Within RPBE//r²SCAN+rVV10, the reaction O(surface) + 2 HF(g) → 2 F(surface) + H2O(g) on initially bare α-quartz SiO2(0001), closed by siloxane bridges, after replacing 1.4 O per nm² by 2 F each (1.44 nm² cell) (remark: not checked against measurements) is found to have a mean reaction energy between zero coverage and this coverage of -1.71 eV and a mean reaction energy between 0.7 nm⁻² and this coverage of -1.64 eV.

Within optB88-vdW//rev-vdW-DF2, the reaction SiO* → O* + Si* on Mo(110) (remark: not checked against measurements) is found to have a ΔE$_r$ (each adsorbed species calculated separately) of -0.94 eV.

Within rev-vdW-DF2, the band of the Si-H stretch of SiH bonded to three Si (2 modes per cell) at the reacting site before the step AsH3(g) → AsH2* + H* (at two bonded surface atoms (bare Si and bare Si)) on (110)-oriented silicon with hydrogen surface termination outside the reaction site (1.3 nm² cell) (remark: not checked against measurements) is found to have a surface-normal component of the infrared intensity per cell of 20 km/mol.

H2 adsorbed on a full inhibitor layer of (dimethylamino)trimethylsilane (bound by SiMe3(NMe2) + H* → SiC3H9* + C2H7N; 2.7 per nm²) on amorphous WO$_3$ with 4.1 OH/nm² (model of the native oxide on W) (1.46 nm² cell, gas at 10 Pa) was studied in transition-state theory on r²SCAN+rVV10 (remark: this method missed its lab check on layers' densities and losses; one patch of a glass that a learned potential made), where its log10(equilibrium coverage) of the molecularly adsorbed species at 250 °C, as a fraction of sites and with reactions neglected equals -7.9.

Mn on Hf's site in monoclinic HfO2 (space group P21/c) (charge +1, spin 2, about C1 symmetry, nucleus: O with 1 Mn at 1.84 Å and 2 Hf at 2.09 to 2.15 Å, 1.84 Å from the atom with the most spin) was studied in PBEsol on HSE06 geometries (remark: the ground state is unsure), where its ¹⁷O A$_{iso}$ equals 0.34 MHz, its A$_{dip}$(¹⁷O) (A∥ = A$_{iso}$ + 2A_dip) equals 3.11 MHz, its quadrupolar coupling constant χ of oxygen-17 equals -3.97 MHz and its spin density integrated over the atom's Voronoi cell equals 0.079 electrons.

Within harmonic transition-state theory on rev-vdW-DF2, the reaction Ta(NH2)F5* → Ta(NH2)F4* + F* on N-terminated ε-TaN(10-11) (remark: this method missed its lab check on barriers; a bond is so stretched that an adsorbate may be little more than its pieces; the path may not begin at the reactant's pose; the saddle is mainly another motion than the bond's breaking) is found to have a log10(k$_f$/s⁻¹) at 200 °C of 11.5, a log10(k$_f$/s⁻¹) at 300 °C of 11.8 and a log10(k$_f$/s⁻¹) at 400 °C of 12.0.

Within vdW-DF2, COS over a complete fcc-hollow H adlayer on Ru(0001) (coverage 0.99 per nm², reacted: CHSO (with H from the surface, on Ru)) (remark: not checked against measurements; other products may be lower) is found to have a reactive chemisorption energy, gas-phase reference (negative = exothermic) of -0.27 eV.

Within transition-state theory on r²SCAN+rVV10, the reaction Hf(NMe2)4 → C8H23HfN4* + H* (by C-H scission; Hf(NMe2)4 = tetrakis(dimethylamido)hafnium) at a full inhibitor layer of hexafluoroacetylacetone (enol) (bound by Hhfac → C5HO2F6* + ½ H2; 2.7 per nm²) on bare Cu(111) (1.48 nm² cell, gas at 10 Pa) (remark: not checked against measurements; assumes that the H is carried off; the inhibitors move aside, over an unknown barrier; with estimated vibrations) is found to have a lg(r$_{net}$ / s⁻¹) per site, competing pathways excluded, T = 150 °C of -8.4, a lg(r$_{net}$ / s⁻¹) per site, competing pathways excluded, T = 250 °C of -7.8 and a lg(r$_{net}$ / s⁻¹) per site, competing pathways excluded, T = 350 °C of -7.4.

Within HSE06, an O vacancy with 2 N in place of 2 O beside it near the interface of amorphous HfO$_2$ on amorphous In$_2$O$_3$ (0.0 Å into the amorphous HfO2 from interface 1) (remark: one site in one model; a metastable level; the defect moves or rebonds away from this site; includes a wider rearrangement of the stack; this method missed its lab check) is found to have an E(+1/0) − E$_V$, with E$_V$ of amorphous In$_2$O$_3$ of 2.01 eV.

Within r²SCAN+rVV10, the reaction H* + H* → H2(g) (recombinative desorption) at neighbouring atoms of two dimers in one row (Si-H and Si-H) on Si(001)-2x1:H containing one C atom in the subsurface position right below the reaction site (2.36 nm² cell) (remark: not checked against measurements) is found to have an overall reaction energy, products separated of 2.37 eV, a ΔE(ads. products), pre-desorption reaction energy of 2.31 eV and a desorption energy of the volatile product of 0.05 eV.

N-covered NiAl(100) surface with Al termination (atomic N adlayer) (1.0 nm² cell) was studied in rev-vdW-DF2 (remark: lies above a mixture of thinner and denser layers in rev-vdW-DF2), where its work function of the adsorbate-covered surface at 6.0 per nm² equals 3.66 eV, its Δq$_{Bader}$ per adsorbate (mean, negative for electron gain) at 6.0 nm⁻² equals -2.29 e, its work function of the adsorbate-covered surface at 8.0 per nm² equals 3.64 eV, its Δq$_{Bader}$ per adsorbate (mean, negative for electron gain) at 8.0 nm⁻² equals -2.27 e, its work function of the adsorbate-covered surface at 10.0 per nm² equals 3.73 eV and its Δq$_{Bader}$ per adsorbate (mean, negative for electron gain) at 10.0 nm⁻² equals -2.23 e.

CH$_2$NH$_2$/Ir(111) was studied in r²SCAN+rVV10//rev-vdW-DF2 (remark: the same calculation in rev-vdW-DF2 missed its lab check), where its ΔE$_f$ (vs. CH$_4$(g), NH$_3$(g), H$_2$(g)) equals -0.22 eV.